DFT results

r²SCAN+rVV10 predicts that the etch step (*Ge)2Ge(OH)2 + H2O(g) + H2O(g) → (*Ge)Ge(OH)3 + *GeH + H2O(g) (H2O breaking the Ge-Ge back bond, with a second H2O as the proton's relay; once the site has reacted with 1 H2O) on germanium (100) surface in the 2×1 reconstruction with one hydrogen atom at each end of every dimer (1.28 nm² cell) has a change in the cell's outward dipole (at the transition state, from the surface before the step) of 0.35 e Å and a change in the cell's outward dipole (after the step, with any gaseous product gone, from the surface before the step) of 0.08 e Å.
r²SCAN+rVV10 gives the etch step *AlF + *O + HF(g) + H2O(g) → *AlF-F + *O-H + H2O(g) (HF splitting its H-F bond over AlF and O, with H2O as the proton's relay) on amorphous Al2O3 with 7.2 F per nm² (at a site with one Al that starts bonded to F at 1.78, O at 1.80, O at 1.88, O at 1.88 and O at 1.88 Å, 1.11 nm² cell) (remark: one patch of a glass that a learned potential made; one site of one small amorphous model; the saddle covers only a later part of the step; the surface is metastable, as it has a lower form) a change in the cell's outward dipole (at the transition state, from the surface before the step) of 0.33 e Å.
r²SCAN+rVV10 gives the etch step (*Si)3Si(OH) + H2O(g) + NH3(g) → (*Si)2Si(OH)2 + *SiH + NH3(g) (H2O breaking the Si-Si back bond, with NH3 as the proton's relay) on H-covered Si(111) with one adatom bound to each topmost Si (1.15 nm² cell) a change in the cell's outward dipole (after the step, with any gaseous product gone, from the surface before the step) of 0.03 e Å.
r²SCAN+rVV10 predicts that the reaction O-SiH2(NEt2)* + OH → O-SiH2(NEtCHMe)* + H2O (hydrogen abstraction by a radical; following O-H* + SiH2(NEt2)2 → O-SiH2(NEt2)* + HNEt2; the grafted Si is bonded to one O of the surface) on α-cristobalite SiO2(101) with 4.9 single silanols per nm² (1.63 nm² cell) has a change in the cell's outward dipole (after the step, with any gaseous product gone, from the surface before the step) of -0.12 e Å.
r²SCAN+rVV10 gives the etch step (*N)2(*NH)SiH + HF(g) + NH3(g) → (*N)2(*NH)SiF + H2(g) + NH3(g) (HF replacing H, with NH3 as the proton's relay) on β-phase Si3N4(0001) with 6.0 Si-H and 6.0 NH per square nanometre (1.50 nm² cell) (remark: the saddle covers only part of the step) a change in the cell's outward dipole (at the transition state, from the surface before the step) of 0.48 e Å.
r²SCAN+rVV10 gives the etch step Cl2(g) → Cl (held as an anion, near the surface but with no covalent bond to it) + Cl (on the site's neighbour Ge and the site's own Si), with the surface's Ge-Si (the named bond) parted (the first reaction of Cl2 near the Si-Ge dimer bond of (*Ge)2(*GeCl)SiCl) on Si0.5Ge0.5(100)-(2×1), with one Cl on each dimer atom (near the site: one Ge that starts bonded to Cl at 2.16, Si at 2.40, Si at 2.41 and Si at 2.46 Å, 1.22 nm² cell) (remark: one random arrangement of the alloy) a change in the cell's outward dipole (at the transition state, from the surface before the step) of -0.06 e Å, a Hirshfeld charge of the reacting Ge atom (at the transition state) of 0.11 e and a change in the cell's outward dipole (with the products adsorbed, from the surface before the step) of -0.64 e Å.
r²SCAN+rVV10 gives the reaction CH3* + H* → CH4(g) (recombinative desorption) at two top atoms that face each other across a trough (Ga-CH3 and P-H) on otherwise adsorbate-free GaP(110) (1.25 nm² cell) a change in the cell's outward dipole (at the transition state, from the surface before the step) of 0.10 e Å and a change in the cell's outward dipole (after the step, with any gaseous product gone, from the surface before the step) of -0.07 e Å.
r²SCAN+rVV10 gives the reaction O-H* + TiI4 → O-TiI3* + HI (first ligand exchange) on monoclinic HfO2(-111) hydroxylated to 2.3 terminal OH/nm² and 2.3 bridging OH/nm² (1.31 nm² cell) a change in the cell's outward dipole (after the step, with any gaseous product gone, from the surface before the step) of -0.59 e Å.